Simulation summary

- CdSiP$_{2}$ chalcopyrite: DFT-r2SCAN softest optical mode frequency at q = 0 (negative if unstable) 69.37 cm-1
- In$_{2}$Mg$_{6}$N [Fm$\bar{3}$m]: DFT-PBEsol softest optical mode frequency at q = 0 (negative if unstable) 85.54 cm-1
- Cu2InGaS4 [I-4], +1.5% uniaxial strain along [110], other dimensions held: DFT-HSE06 softest optical mode frequency at q = 0 (negative if unstable) 73.20 cm-1
- δ-AuSn [P63/mmc]: DFT-HSE06 softest optical mode frequency at q = 0 (negative if unstable) 52.24 cm-1
- LiCuAl2Te4 [I-4]: PET-MAD-S 1.6 (machine-learned potential) softest optical mode frequency at q = 0 (negative if unstable) 55.01 cm-1
- Na3SeO4H [P-43m]: DFT (LDA) softest optical mode frequency at q = 0 (negative if unstable) 134.8 cm-1, average high-frequency dielectric constant 3.393, orientationally averaged refractive index in the long-wavelength limit 1.842, signed birefringence (n$_{ε}$ − n$_{ω}$) 0.000
- Al$_{4}$YSr [F$\bar{4}$3m], (110)-plane biaxial strain: -1%: DFT-r2SCAN softest optical mode frequency at q = 0 (negative if unstable) 141.5 cm-1
- CaCu2Sn2 [C2/m]: MACE-MPA-0 (machine-learned potential) softest optical mode frequency at q = 0 (negative if unstable) 81.42 cm-1